Calculated properties

Formula & Symmetry & System & Method & Remark & Result \\
\hline
tetragonal Cd2SiSeF6(102) & I-42d & - & DFT-r2SCAN & - & surface formation energy 0.31 J m-2 \\
Sc$_4$Hf$_3$O$_{12}$ (scandium hafnium oxide) & P$\bar{1}$ & - & DFT-HSE06 & - & computed smallest direct band-gap energy E$_g$,dir 6.09 eV \\
Zr$_{12}$O$_{23}$ (zirconium oxide) & P1 & neutral Zr monovacancy, Zr-rich limit & DFT-r2SCAN & - & formation enthalpy 3.28 eV \\
InAlCl$_4$ (indium aluminum chloride) & P2$_1$/c & (001) facet & DFT-r2SCAN & - & surface formation energy 0.05 J m-2 \\
AgMnTeO6 & C2 & - & r2SCAN+U & the magnetic order is undecided & maximum atomic magnetic moment μ$_{max}$ 2.57 μB; magnetic polarization J 0.00 T; min(E$_{non}$-FM) − E$_{FM}$ -37 meV per magnetic atom \\
Ge$_7$Se$_{12}$F$_4$ & P$\bar{4}$ & - & HSE06+D3 & - & magnetization M 0.00 μB/atom \\
Mn17Ge3As4 & P4mm & - & DFT-r2SCAN & - & modulus of rigidity 39 GPa; Young's modulus of elasticity 96 GPa \\
intermetallic Ga$_2$Al$_7$ & P4/mmm & - & DFT-r2SCAN & - & magnetization M 0.00 μB/atom \\